Simulation summary

r2SCAN+D3(BJ)-ATM predicts that nitrogen substituting for oxygen (site 3 of 4) in strontium tetraborate (space group Pmn2_1) (on 1 of 28 sublattice sites) has a total spin magnetic moment of the cell of 1 μB and a maximum spin magnetic moment on a single atom of 0.503 μB.
r2SCAN+rVV10 gives chromium substituting for scandium in perovskite yttrium scandate (on 1 of 8 sublattice sites) a total spin magnetic moment of the cell of 3 μB and a maximum spin magnetic moment on a single atom of 2.553 μB.
DFT (r2SCAN) predicts that V substituting for W in Sr2CoWO6 (space group P21/c) (1 in 4) has a total spin magnetic moment of the cell of 13 μB and a maximum spin magnetic moment on a single atom of 2.843 μB.
rMS-RPBEl predicts that a neutral vacant oxygen site (site 2 of 3) in tavorite-type HFeSO5 (32-atom simulation cell) (remark: not the ground state) has a total spin magnetic moment of the cell of 20 μB and a maximum spin magnetic moment on a single atom of 4.187 μB.
r2SCAN+D3(BJ) gives H substituting for O (site 4 of 4) in Al2SiO5 (space group Pnnm) (1 in 20) a total spin magnetic moment of the cell of 1 μB and a maximum spin magnetic moment on a single atom of 0.157 μB.
DFT (r2SCAN) gives a neutral B vacancy in Mn2Rh6B (space group Fm-3m) (36-atom cell) (remark: doubtful) a total spin magnetic moment of the cell of 32.37 μB.
DFT (LDA) gives cobalt substituting for nickel in rhombohedral La2MnNiO6 (on 1 of 4 sublattice sites) a total spin magnetic moment of the cell of 18.93 μB and a maximum spin magnetic moment on a single atom of 2.784 μB.
rVV10 gives Zn substituting for Ga (site 1 of 6) in Ga2TeS (space group Cm) (1 in 18) (remark: doubtful) a total spin magnetic moment of the cell of 0.499 μB and a maximum spin magnetic moment on a single atom of 0.058 μB.
hybrid DFT (HSE06) gives a neutral P-on-S antisite (site 2 of 3) in a sheet of AgP2VS6 (20-atom cell) (remark: not the ground state) a total spin magnetic moment of the cell of 3 μB and a maximum spin magnetic moment on a single atom of 1.891 μB.
DFT (r2SCAN) predicts that a neutral lithium interstitial in lithium indium diphosphate (space group P2_1) (44-atom simulation cell) has a total spin magnetic moment of the cell of 1 μB and a maximum spin magnetic moment on a single atom of 0.251 μB.
DFT-PBEsol predicts that the neutral fluorine interstitial in CsZnInCl6 (space group P312) (27-atom simulation cell) has a total spin magnetic moment of the cell of 1 μB and a maximum spin magnetic moment on a single atom of 0.543 μB.
DFT-PBEsol gives zirconium substituting for zinc in cubic zinc peroxide (on 1 of 16 sublattice sites) a total spin magnetic moment of the cell of 2 μB and a maximum spin magnetic moment on a single atom of 0.153 μB.
DFT (r2SCAN) predicts that cadmium substituting for copper in Cu2MnZrS4 (space group Fmm2) (on 1 of 8 sublattice sites) has a total spin magnetic moment of the cell of 1.001 μB and a maximum spin magnetic moment on a single atom of 4.194 μB.
DFT-PBEsol predicts that lutetium substituting for tantalum in β-TaNO (x_Lu = 25%) (remark: doubtful) has a total spin magnetic moment of the cell of 0.392 μB and a maximum spin magnetic moment on a single atom of 0.137 μB.
DFT (LDA) predicts that In substituting for Hg in Rb2K2HgP2 (space group R-3m) (1 in 4) (remark: doubtful) has a total spin magnetic moment of the cell of 0.238 μB and a maximum spin magnetic moment on a single atom of 0.022 μB.
hybrid DFT (HSE06) predicts that tungsten substituting for molybdenum in VMo2S4 (space group P-1) (on 1 of 8 sublattice sites) has a total spin magnetic moment of the cell of 0.000 μB.
PBEsol+D3 predicts that a neutral vacant antimony site in ordered Ba0.5Sr0.5AgSb (space group P-3m1) (24-atom simulation cell) (remark: doubtful) has a total spin magnetic moment of the cell of 0.452 μB and a maximum spin magnetic moment on a single atom of 0.059 μB.
r2SCAN+rVV10 gives P substituting for S (5-fold site) in Y2OS2 (space group P21/c) (1 in 16) a total spin magnetic moment of the cell of 1 μB and a maximum spin magnetic moment on a single atom of 0.517 μB.
DFT (r2SCAN) gives antimony substituting for sulfur in a sheet of tin disulfide (on 1 of 24 sublattice sites) a total spin magnetic moment of the cell of 1 μB and a maximum spin magnetic moment on a single atom of 0.229 μB.
MS0 gives tungsten substituting for zirconium in Ruddlesden-Popper Ba2ZrO4 (space group I4/mmm) (on 1 of 5 sublattice sites) a total spin magnetic moment of the cell of 2 μB.
LAK predicts that vanadium substituting for tungsten in ordered Mo0.5W0.5O3 (space group P4mm) (on 1 of 4 sublattice sites) (remark: doubtful) has a total spin magnetic moment of the cell of 0.111 μB and a maximum spin magnetic moment on a single atom of 0.014 μB.
DFT (r2SCAN) predicts that a neutral vacant cadmium site (site 2 of 3) in Mg2Cd4S3Se3 (space group P2/m) (24-atom simulation cell) (remark: doubtful) has a total spin magnetic moment of the cell of 0.458 μB and a maximum spin magnetic moment on a single atom of 0.044 μB.
MS-PBEl predicts that lead substituting for palladium in FePtPdCu (space group I-4m2) (on 1 of 8 sublattice sites) (remark: doubtful) has a total spin magnetic moment of the cell of 30.76 μB.
DFT (r2SCAN) gives strontium substituting for tantalum in rhombohedral Ba2BiTaO6 (on 1 of 4 sublattice sites) a total spin magnetic moment of the cell of 2.983 μB and a maximum spin magnetic moment on a single atom of 0.297 μB.
HISS predicts that chlorine substituting for oxygen in tetragonal CuRh2O4 (on 1 of 16 sublattice sites) has a total spin magnetic moment of the cell of 3 μB and a maximum spin magnetic moment on a single atom of 0.810 μB.
hybrid DFT (HSE06) gives cobalt substituting for platinum (6-fold site) in RbPt2S3 (space group R-3m) (on 1 of 8 sublattice sites) (remark: doubtful) a total spin magnetic moment of the cell of 0.500 μB and a maximum spin magnetic moment on a single atom of 0.129 μB.
DFT-PBEsol gives scandium substituting for calcium in CaCu3O4 (space group Cmmm) (on 1 of 4 sublattice sites) (remark: doubtful) a total spin magnetic moment of the cell of 0.842 μB.
DFT-PBEsol gives a neutral F vacancy (site 4 of 6) in CsSnGaF6 (space group P1) (27-atom cell) a total spin magnetic moment of the cell of 1 μB and a maximum spin magnetic moment on a single atom of 0.103 μB.
DFT-PBEsol predicts that Fe substituting for Zn in ZnTe (space group P6422) (1 in 12) (remark: doubtful: the moment doesn't fit the electron count, so bands are partly filled on this k-mesh) has a total spin magnetic moment of the cell of 3.784 μB and a maximum spin magnetic moment on a single atom of 3.110 μB.
DFT (r2SCAN) predicts that a neutral vacant scandium site (site 2 of 2) in ordered Sc0.25In0.375Ga0.375N (space group Cm) (32-atom simulation cell) (remark: doubtful: the cell, or its vacuum, may be too small for this result) has a total spin magnetic moment of the cell of 1 μB and a maximum spin magnetic moment on a single atom of 0.670 μB.
DFT-PBEsol gives antimony substituting for tin in antiperovskite Ca3SnO (on 1 of 8 sublattice sites) (remark: doubtful) a total spin magnetic moment of the cell of 0.242 μB and a maximum spin magnetic moment on a single atom of 0.005 μB.
vdW-DF2 gives a neutral Y-on-Ru antisite in KYRuH6 (space group F-43m) (72-atom cell) a total spin magnetic moment of the cell of 0.999 μB and a maximum spin magnetic moment on a single atom of 0.343 μB.